- Ga6AsP4Sb in P1: hybrid DFT (HSE06) energy of mixing from Ga6P5Sb and Ga6As5Sb in the Cm structure -0.216 meV/atom